## K3Ag3As2 (potassium silver arsenide) (R-3m)
r2SCAN+rVV10 with independent particles and r2SCAN+rVV10's gap, where absorption reaches 1 per μm results
photon energy at which the absorption coefficient reaches 1 μm⁻¹: 1.31 eV

## KPd2Se3 (P-3m1)
an independent-particle absorption spectrum (r2SCAN, shifted to HSE06's gap) results
remark: by direct transitions alone, 0.16 eV above the indirect gap
photon energy at which the absorption coefficient reaches 1 μm⁻¹: 1.34 eV

## KSb(BO3)2 (R-3), gap: HSE06, wavelength: 589, thickness: 500
r2SCAN with independent particles and HSE06's gap, where absorption reaches 1 per μm results
remark: by direct transitions alone, 0.56 eV above the indirect gap
photon energy at which the absorption coefficient reaches 1 μm⁻¹: 6.05 eV

## Li3Cu2In5O10 (lithium copper indium oxide) (P2/m)
r2SCAN with independent particles and HSE06's gap, where absorption reaches 1 per μm results
remark: by direct transitions alone, 2.28 eV above the indirect gap
photon energy at which the absorption coefficient reaches 1 μm⁻¹: 4.07 eV

## ordered KMg0.5Cd0.5P (Ibam)
r2SCAN+rVV10 with independent particles and r2SCAN+rVV10's gap, where absorption reaches 1 per μm results
remark: by direct transitions alone, 0.14 eV above the indirect gap
photon energy at which the absorption coefficient reaches 1 μm⁻¹: 1.76 eV

## Mg2SbN3 (C2/m)
r2SCAN with independent particles and HSE06's gap, where absorption reaches 1 per μm results
remark: by direct transitions alone, 0.21 eV above the indirect gap
photon energy at which the absorption coefficient reaches 1 μm⁻¹: 3.67 eV

## BSeF (Amm2), gap: HSE06, wavelength: 589, thickness: 500
PBE with independent particles and HSE06's gap, where absorption reaches 1 per μm results
remark: by direct transitions alone, 0.17 eV above the indirect gap
photon energy at which the absorption coefficient reaches 1 μm⁻¹: 3.70 eV

## Ba3CaMoO7 (P21)
r2SCAN with independent particles and HSE06's gap, where absorption reaches 1 per μm results
photon energy at which the absorption coefficient reaches 1 μm⁻¹: 3.69 eV

## NaPa3O8 (sodium protactinium oxide) (C2/m), gap: HSE06, wavelength: 589, thickness: 500
r2SCAN+rVV10 with independent particles and HSE06's gap, where absorption reaches 1 per μm results
remark: by direct transitions alone, 0.14 eV above the indirect gap
photon energy at which the absorption coefficient reaches 1 μm⁻¹: 4.84 eV

## LiTeF5 (C2), gap: HSE06, wavelength: 532, thickness: 500
r2SCAN with independent particles and HSE06's gap, where absorption reaches 1 per μm results
photon energy at which the absorption coefficient reaches 1 μm⁻¹: 6.85 eV

## PtSc6Br10 (P-1)
r2SCAN+rVV10 with independent particles and HSE06's gap, where absorption reaches 1 per μm results
remark: by direct transitions alone, 0.14 eV above the indirect gap
photon energy at which the absorption coefficient reaches 1 μm⁻¹: 1.42 eV

## CaMgGe (calcium magnesium germanide) (P4/nmm), gap: HSE06, wavelength: 1064, thickness: 500
r2SCAN with independent particles and HSE06's gap, where absorption reaches 1 per μm results
remark: by direct transitions alone, 0.17 eV above the indirect gap
photon energy at which the absorption coefficient reaches 1 μm⁻¹: 0.66 eV

## MgTeCl6 (P-31c)
r2SCAN+rVV10 with independent particles and G0W0's gap, where absorption reaches 1 per μm results
remark: by direct transitions alone, 0.11 eV above the indirect gap
photon energy at which the absorption coefficient reaches 1 μm⁻¹: 4.92 eV

## ordered K0.5Na0.5AuH3 (I-4m2)
an independent-particle absorption spectrum (r2SCAN, shifted to HSE06's gap) results
remark: by direct transitions alone, 0.05 eV above the indirect gap
photon energy at which the absorption coefficient reaches 1 μm⁻¹: 1.73 eV

## Rb3Au3Sb2 (R-3m)
an independent-particle absorption spectrum (r2SCAN, shifted to HSE06's gap) results
remark: by direct transitions alone, 0.46 eV above the indirect gap
photon energy at which the absorption coefficient reaches 1 μm⁻¹: 2.08 eV

## Sr2NCl (strontium nitride chloride) (R-3m)
r2SCAN with independent particles and HSE06's gap, where absorption reaches 1 per μm results
photon energy at which the absorption coefficient reaches 1 μm⁻¹: 2.94 eV